Calculated properties

r2SCAN+rVV10 predicts that t-Hf0.5Zr0.5O2:La (P42/nmc) with 6.25% La on the cation sublattice and 1.56% charge-compensating V_O on the O sublattice (lattice-matched to the polar phase's (001) plane under -3% biaxial strain, own minimum-energy orientation, cation disorder from a single Hf15Zr15La2O63 SQS) (remark: the tetragonal cell is distorted, and is tetragonal only on average) has a mean Bader charge of La of 2.14 e, a mean Bader charge of Hf of 2.72 e, a mean Bader charge of Zr of 2.68 e and a mean Bader charge of O of -1.36 e.
r2SCAN+rVV10 predicts that antipolar Pbca Hf0.5Zr0.5O2 co-doped with 12.5% La and 6.25% Ge on the cation sublattice and charge-compensated by 3.12% vacancies on the O sublattice (no applied stress, one SQS realization with cell contents Hf13Zr13La4Ge2O62) has a mean Bader charge of La of 2.15 e, a mean Bader charge of Hf of 2.72 e, a mean Bader charge of Zr of 2.68 e, a mean Bader charge of Ge of 2.50 e and a mean Bader charge of O of -1.35 e.
r2SCAN+rVV10 predicts that La/Nb-codoped ZrO2 in the antipolar Pbca phase, 3.12 cation% La and 3.12 cation% Nb (no applied stress, one SQS realization with cell contents Zr30LaNbO64) has a mean Bader charge of La of 2.15 e, a mean Bader charge of Zr of 2.69 e, a mean Bader charge of Nb of 2.88 e and a mean Bader charge of O of -1.34 e.